[PET-MAD-S 1.6 (machine-learned potential)] Li4Mg3Cd (R-3m), neutral Mg vacancy (8-fold site), 32-atom cell, from the pure elements: E_form = 0.75 eV
[r²SCAN] rhombohedral Sn2GeSi5 (R3m, No. 160), neutral Sn antisite on the Ge site (SnGe), 32-atom supercell, elemental reference states: E_form = 0.25 eV
[PBE+D3(BJ)] monoclinic ScSb3Se4Te2 (Cm, No. 8), neutral H interstitial (H_{i}), 30-atom supercell, elemental reference states: E_form = 1.06 eV
[GGA-PBEsol] rhombohedral TiWMoC2 (R3m, No. 160), neutral C vacancy (VC) (next to 3 Mo and 3 W), 35-atom supercell, elemental reference states: E_form = -0.78 eV
[r²SCAN+SOC] triclinic SnGe3Si12 (P1, No. 1), neutral Ge antisite on the Si site (GeSi) (site 5 of 12), 32-atom supercell, elemental reference states (remark: doubtful: it includes the strain energy of another functional's geometry): E_form = -0.01 eV
[GGA-PBEsol] Al3S4 (Fd-3m), neutral S vacancy, 56-atom cell, Al-rich (remark: doubtful): E_form = 0.58 eV
[MACE-MPA-0 (machine-learned potential)] cubic TaNbCo4 (F-43m, No. 216), neutral Co antisite on the Ta site (CoTa), 24-atom supercell, elemental reference states: E_form = 0.63 eV
[GGA-PBE] trigonal NbWSSe3 (P3m1, No. 156), neutral Nb vacancy (VNb), 24-atom supercell, elemental reference states (remark: doubtful: it includes the strain energy of another functional's geometry): E_form = 4.48 eV
[GGA-PBE] LiCu2P2 (I4/mmm), neutral Cu-on-Li antisite, 25-atom cell, from the pure elements: E_form = 1.87 eV
[GGA-PBEsol] tetragonal Ag6InSn (P4/mmm, No. 123), neutral Ag vacancy (VAg) (next to 8 Ag, 2 In and 2 Sn), 32-atom supercell, elemental reference states (remark: doubtful): E_form = 0.63 eV
[PET-MAD-S 1.6 (machine-learned potential)] monoclinic Zn6S5Se (Cm, No. 8), neutral Se antisite on the S site (SeS) (site 2 of 5), 24-atom supercell, elemental reference states: E_form = 0.35 eV
[PET-OMat-S+D3(BJ) (machine-learned potential)] trigonal ScAl3O6 (P-3m1, No. 164), neutral Sc antisite on the Al site (ScAl) (5-fold site), 40-atom supercell, elemental reference states: E_form = -0.07 eV
[GGA-PBEsol] orthorhombic Ti2CoNiSi2 (Pmn21, No. 31), neutral Ni antisite on the Ti site (NiTi) (site 2 of 2), 24-atom supercell, elemental reference states (remark: doubtful: it includes the strain energy of another functional's geometry): E_form = 1.96 eV
[r²SCAN] monoclinic WMoTe4 (Pm, No. 6), neutral W vacancy (VW) (site 1 of 2), 24-atom supercell, elemental reference states (remark: doubtful: it includes the strain energy of another functional's geometry): E_form = 1.77 eV
[r²SCAN] orthorhombic Ba3ZrTi2O9 (Cmm2, No. 35), neutral Ba vacancy (VBa) (site 2 of 2), 30-atom supercell, elemental reference states (remark: doubtful: it includes the strain energy of another functional's geometry): E_form = 9.60 eV
[r²SCAN] tetragonal KBa4Sb3O (I4/mcm, No. 140), neutral interstitial Ba (Ba_{i}), 36-atom supercell, elemental reference states: E_form = 1.48 eV
[LDA] rhombohedral In7P2As5 (R3m, No. 160), neutral In vacancy (VIn) (site 2 of 7), 42-atom supercell, elemental reference states (remark: doubtful: it includes the strain energy of another functional's geometry): E_form = 3.73 eV
[r²SCAN] Ti2InC MAX phase, neutral interstitial C (C_{i}), 32-atom supercell, elemental reference states (remark: doubtful: it includes the strain energy of another functional's geometry): E_form = 2.90 eV
[LDA] orthorhombic TaRe (Cmmm, No. 65), neutral Re vacancy (VRe), Re-rich environment, 32 atoms per supercell: E_form = 3.16 eV
[PET-OMat-S (machine-learned potential)] hexagonal HfWN2 (P-6m2, No. 187), neutral interstitial N (N_{i}), 36-atom supercell, elemental reference states: E_form = 3.04 eV
[PET-OMAD-S (machine-learned potential)] rhombohedral TiTaC2 (R-3m, No. 166), neutral Ti vacancy (VTi), 28-atom supercell, elemental reference states: E_form = 6.74 eV
[PET-OMAD-S+D3(BJ) (machine-learned potential)] trigonal W4SSe7 (P3m1, No. 156), neutral S antisite on the Se site (SSe) (site 6 of 7), 36-atom supercell, elemental reference states: E_form = -0.68 eV
[GGA-PBEsol] HfSnO4 (Cmmm), neutral Sn vacancy, 24-atom cell, from the pure elements: E_form = 12.17 eV
[PET-OMat-S (machine-learned potential)] monoclinic W2MoGeSi5 (Cm, No. 8), neutral Ge antisite on the Si site (GeSi) (next to 1 Mo, 5 Si and 4 W), 27-atom supercell, elemental reference states: E_form = 0.71 eV